DFT results

VZrCN (R-3m) was studied in r2SCAN meta-GGA, where its DOS near E$_{F}$ (about ±0.4 eV) equals 0.469 states/eV per atom.
Within vdW-DF-cx, PtNi2Te3Se2S (P1) is found to have a DOS near E$_{F}$ (about ±0.4 eV) of 0.465 states/eV per atom.
Ta substituting for Pu in SrPuO4 (R-3m) (25% Ta) was studied in SOGGA (remark: doubtful), where its DOS near E$_{F}$ (about ±0.4 eV) equals 0.430 states/eV per atom and its spin polarization ratio near the Fermi energy equals 99.47 %.
Ag3SiTe4 (Pmn21) was studied in GGA-PBEsol, where its DOS near E$_{F}$ (about ±0.4 eV) equals 0.485 states/eV per atom.
A Ga atom occupying a Sb lattice site (GaSb) in PdPt$_{2}$Sb$_{2}$ (palladium platinum antimonide) (R-3m) (1/14 substitution) was studied in r2SCAN+SOC, where its DOS near E$_{F}$ (about ±0.4 eV) equals 0.386 states/eV per atom.
Within r2SCAN+D3(BJ), a neutral vacancy on the Ti sublattice ($\mathrm{v_{Ti}}$) (15-fold site) in Ti-V compound Ti$_{6}$V$_{7}$ (R-3m) (simulation box of 52 atoms) is found to have a DOS near E$_{F}$ (about ±0.4 eV) of 1.617 states/eV per atom.
HfMoN$_{2}$ (hafnium molybdenum nitride) (Pnma) was studied in rev-vdW-DF2, where its DOS near E$_{F}$ (about ±0.4 eV) equals 0.273 states/eV per atom.
Within HSE06 hybrid DFT, a C atom occupying a N lattice site (CN) (site 1 of 2) in Zr$_{4}$AlN$_{3}$ (zirconium aluminum nitride) (P6$_{3}$/mmc) (1/18 substitution) is found to have a DOS near E$_{F}$ (about ±0.4 eV) of 0.187 states/eV per atom.
the Fe-Ru-Co-Ni compound Fe$_{3}$RuCoNi$_{2}$ (Amm2) was studied in r2SCAN meta-GGA, where its DOS near E$_{F}$ (about ±0.4 eV) equals 0.789 states/eV per atom, its spin polarization ratio near the Fermi energy equals -45.05 % and its largest on-site spin moment equals 3.106 Bohr magnetons.
A neutral vacancy on the Co sublattice (VCo) (site 1 of 3) in Ru-Rh-Co-Al compound Ru$_{2}$RhCo$_{3}$Al$_{6}$ (Pm) (simulation box of 36 atoms) was studied in r2SCAN+rVV10, where its DOS near E$_{F}$ (about ±0.4 eV) equals 0.351 states/eV per atom.
A neutral Nb vacancy (site 3 of 5) in TaNb5As2P4 (Cm) (36-atom cell) was studied in GGA-PBEsol, where its DOS near E$_{F}$ (about ±0.4 eV) equals 0.430 states/eV per atom.
Ba$_{4}$As (barium arsenide) (R-3m) was studied in GGA-PBEsol, where its DOS near E$_{F}$ (about ±0.4 eV) equals 1.367 states/eV per atom.
A Pb atom occupying a Mg lattice site (PbMg) in Ba-Ca-Mg compound BaCa$_{4}$Mg (P4/mmm) (1/4 substitution) was studied in r2SCAN meta-GGA, where its DOS near E$_{F}$ (about ±0.4 eV) equals 1.040 states/eV per atom.
Within GGA-PBEsol, the Mg-Ni-Cu compound Mg$_{4}$NiCu$_{2}$ (R-3m) is found to have a DOS near E$_{F}$ (about ±0.4 eV) of 0.390 states/eV per atom.
A Ni atom occupying a Ge lattice site (NiGe) in A15 Mo$_{3}$Ge (25% Ni-doped) was studied in r2SCAN meta-GGA, where its DOS near E$_{F}$ (about ±0.4 eV) equals 0.558 states/eV per atom.
TaFeGa5 (P4/mmm) was studied in AM05, where its DOS near E$_{F}$ (about ±0.4 eV) equals 0.514 states/eV per atom.